First-principles data

r2SCAN+rVV10 run on SnBiTe4 (#164) finished: Q_LSP (−ε′/ε″) at 300 nm = 1.03